Simulation summary

| Compound | Case | Method | Largest harmonic vibrational wave number ν̃ [1/cm] |
|---|---|---|---|
| [La(C2H4NO2)2(H2O)5]⁺ in aqueous solution | capped square antiprismatic, singlet, ligand bound by 2 amine N and 2 carboxyl O; ligand, in any protonation state: glycinate | B3LYP-D4/C-PCM with no outer waters | 3843 |
| [Zr(C6H5O)(OH)3(H2O)2]⁰(aq) | distorted octahedral, singlet, ligand bound by 1 phenolic O; ligand, in any protonation state: phenolate | B3LYP-D4/C-PCM with no outer waters | 3847 |
| aqueous species Pb(C3H2O4)2(H2O)²⁻ | distorted seesaw, singlet, ligand bound by 3 carboxyl O; ligand, in any protonation state: malonate | B3LYP-D4/C-PCM with no outer waters | 3811 |
| [BaF(OH)(H2O)4]⁰(aq) | roughly pentagonal pyramidal, singlet | B3LYP-D4/C-PCM with no outer waters | 3844 |
| [Ce(C6H6NO6)(H2O)5]⁰(aq) | distorted capped square antiprismatic, doublet, ligand bound by 1 amine N and 3 carboxyl O; ligand, in any protonation state: nitrilotriacetate | B3LYP-D4/C-PCM with no outer waters | 3841 |
| aqueous species WO2(C6H4O2)2²⁻ | distorted octahedral, singlet, ligand bound by 4 phenolic O; ligand, in any protonation state: catecholate | B3LYP-D4/C-PCM with no outer waters | 3195 |
| [Fe(C3H4N2)3(H2O)3]3+ in water | octahedral, sextet, ligand bound by 3 ring N, protonated at ring N ×3; ligand, in any protonation state: imidazole | B3LYP-D4/C-PCM with no outer waters | 3810 |